Calculations on the (001) face of KAsO<sub>3</sub> (space group P2<sub>1</sub>2<sub>1</sub>2<sub>1</sub>, orthorhombic) (O-terminated, with K beneath, from the bulk band edges) with HSE06 yield a valence band maximum below the vacuum level of 7.9 eV.

With HSE06, we obtain for the (100) face of murdochite-type Mg<sub>6</sub>MnO<sub>8</sub> (Mg<sub>2</sub>MnO<sub>4</sub>-terminated, with O beneath, from the bulk band edges) a valence band maximum below the vacuum level of 6.9 eV.

With r2SCAN, we obtain for the (010) face of double perovskite Ca<sub>2</sub>InNbO<sub>6</sub> (O-terminated, with O and Ca beneath, from the bulk band edges) a valence band maximum below the vacuum level of 7.1 eV.

With r2SCAN, we obtain for the (100) surface of Mg3ZnO4 (space group Pm-3m) (ending in MgZnO2 over Mg2O2, from the bulk band edges) a valence band maximum below the vacuum level of 4.7 eV.

With HSE06, we obtain for the (0001) face of ordered W<sub>0.5</sub>Mo<sub>0.5</sub>S<sub>2</sub> (space group P-6m2, hexagonal) (S-terminated, with Mo beneath, from the bulk band edges) a valence band maximum below the vacuum level of 5.6 eV.

Calculations on the (1-10) face of NaP<sub>15</sub> (space group P-1, triclinic) (terminated by a half-occupied layer of Na, with P beneath, from the bulk band edges) with r²SCAN+rVV10 yield a valence band maximum below the vacuum level of 5.0 eV.

Calculations on the (010) face of orthorhombic CaGeO<sub>3</sub> perovskite (CaO-terminated, with O beneath, from the bulk band edges) with HSE06 yield a valence band maximum below the vacuum level of 5.1 eV.

With r²SCAN+U, we obtain for the (0 0 1) surface plane of double perovskite Ca₂MnWO₆ (half a plane of Ca termination above O, O, O, MnW, O, O, O, 2 Ca and O, from the bulk band edges) a valence band maximum below the vacuum level of 3.3 eV.